DFT results

compound	symmetry	system	theory	remark	result
monoclinic ZrO₂	P2₁/c, monoclinic	Rh substituting for Zr (Rh_Zr), net spin moment: 3 μB for charge +2, 2 μB for charge +1	HISS	the same atoms are lower as another defect	mass-weighted displacement ΔQ between the charge states (+2/+1) 2.61 amu^½ Å; largest displacement of an atom between the charge states (+2/+1) 0.14 Å
beta-Si₃N₄	-	O interstitial (Oᵢ), total magnetization (μB): 1 for q = +1, 0 for q = 0, metastable minimum for q = 0	DFT (r2SCAN)	-	mass-weighted displacement ΔQ between the charge states (+1/0) 1.20 amu^½ Å; largest displacement of an atom between the charge states (+1/0) 0.14 Å
monoclinic HfO₂	P2₁/c, monoclinic	Mg substituting for Hf (Mg_Hf), net spin moment: 1 μB for charge +1, 0 μB for charge 0	DD-r²SCAN	the same atoms are lower as another defect	mass-weighted displacement ΔQ between the charge states (+1/0) 2.91 amu^½ Å; largest displacement of an atom between the charge states (+1/0) 0.20 Å
GaN	-	Ru interstitial (Ruᵢ), total magnetization (μB): 1 for q = +1, 0 for q = 0, metastable minimum for q = +1	HISS	one charge is never the lowest (negative U); the spin is unsure	mass-weighted displacement ΔQ between the charge states (+1/0) 1.29 amu^½ Å; largest displacement of an atom between the charge states (+1/0) 0.10 Å
alpha-Al₂O₃	R3̄c, rhombohedral	Sb substituting for Al (Sb_Al), net spin moment: 0 μB for charge +2, 1 μB for charge +1	DFT (r2SCAN)	one charge is never the lowest (negative U)	mass-weighted displacement ΔQ between the charge states (+2/+1) 2.31 amu^½ Å; largest displacement of an atom between the charge states (+2/+1) 0.19 Å
alpha-quartz SiO2	P3221	Hg on Si's site, net spin 1 μB at charge +1 and 0 μB at charge 0	HISS	it has rearranged away from the named sites; the same atoms are lower as another defect	mass-weighted displacement ΔQ between the charge states (+1/0) 3.32 amu^½ Å; largest displacement of an atom between the charge states (+1/0) 0.21 Å
Si	-	defect pair of a Cl interstitial and substitutional Sb (Clᵢ–Sb_Si), total magnetization (μB): 1 for q = +1, 0 for q = 0, metastable minimum for q = +1	hybrid DFT (HSE06)	it has rearranged away from the named sites; one charge is never the lowest (negative U); the pair isn't bound at some charges	mass-weighted displacement ΔQ between the charge states (+1/0) 3.18 amu^½ Å; largest displacement of an atom between the charge states (+1/0) 0.32 Å
4H-SiC	P63mc	Cr on Si's site, on the quasi-cubic site of Si, net spin 2 μB at charge 0 and 3 μB at charge -1	HISS	-	mass-weighted displacement ΔQ between the charge states (0/-1) 0.80 amu^½ Å; largest displacement of an atom between the charge states (0/-1) 0.11 Å